r²SCAN gives the neutral point defect C(Ga) in CFe₂Ga₂Y in P4/mmm (24-atom cell) a DOS spin polarization near E_F of -2.21 % and a highest spin moment of any atom of 1.919 μ_B. RS-DDH predicts that Ga₂S₂Te in I4₁md has a calculated largest eigenvalue gap in the neighborhood of the Fermi level of 3.212 eV and a calculated gap between the highest occupied and lowest unoccupied levels of 3.212 eV. SevenNet-l3i5 (machine-learned potential) predicts that the point defect S(N) (site 2 of 6) in CHf₆N₆Zr in Cm (1 in 18) has a substitution energy E_sub of 1.88 eV. PBEsol predicts that the (100) surface of LaZr2Ir2 in I4/mmm (4.5 Å film) has a calculated VBM–CBM gap of 0.00 eV. SOGGA gives CrLaSe₃(010) in Pnma (5.9 Å film) a highest spin moment of any atom of 2.930 μ_B. HSE06 predicts that the (11-20) surface of MgCd2HgTe4 in P3m1 (9.2 Å film) has a calculated VBM–CBM gap of 2.23 eV. r2SCAN+rVV10 gives Ba₂O₉V₅ in P4/mmm an electronic density of states near the Fermi level (within about 0.4 eV) of 0.355 states/eV per atom. PBEsol predicts that CaGaScZn(110) in F-43m (9.7 Å film) has an electronic density of states near the Fermi level (within about 0.2 eV) of 0.761 states/eV per atom. r²SCAN predicts that RhTa₂(101) in I4/mcm (11.9 Å film) has a calculated VBM–CBM gap of 0.00 eV. HSE06 predicts that the neutral point defect V(Sc) (next to 8 Pd and 6 Sc) in IrPd₃Sc₄ in P4/mmm (32-atom cell) has an electronic density of states near the Fermi level (within about 0.4 eV) of 0.438 states/eV per atom. PBEsol gives As₃CdIn₂PSn in Cm a polycrystalline shear modulus in the Voigt-Reuss-Hill approximation of 26.41 GPa, a VRH-averaged elastic modulus E of 68.72 GPa, a Γ-point frequency of the computational cell's topmost phonon branch of 310.8 cm-1, a ΔH_mix relative to CdIn₂SnAs₄ (I-42m) and CdIn₂SnP₄ (I-42m) of 2.403 meV per atom, a ν (Hill average) of 0.301 and a longitudinal sound velocity v_l (polycrystalline) of 4.133 km/s. r²SCAN predicts that ScSe₂Tl in R-3m has a cell volume per atom of 26.2 Å³/atom. SOGGA predicts that AlGa₂NP₂(100) in I-4m2 (3.6 Å film) has a VBM depth below vacuum of 5.20 eV. HSE06 gives the point defect Bi(Ge) in a sheet of AlGeTe₃ (1 in 4) an electronic density of states near the Fermi level (within about 0.4 eV) of 0.332 states/eV per atom. optB88-vdW predicts that Pt substituting for Pd in Pd2P in Fm-3m (1 in 16) has an electronic density of states near the Fermi level (within about 0.4 eV) of 0.687 states/eV per atom. PBEsol gives Pd3AuSn2Sb6 in R-3 an electronic density of states near the Fermi level (within about 0.4 eV) of 0.440 states/eV per atom.